compound; system; method; remark; average polar shift of Ta in the a direction [angstrom]; site-averaged Ta polar displacement δ_b [angstrom]; average polar displacement of Ta along c [angstrom]
perovskite-structured KTaO3; (110) film at +2% biaxial strain, space group Cmm2, pseudocubic axes a ≤ b; r²SCAN+rVV10; not checked against measurements; 0.000; 0.000; 0.106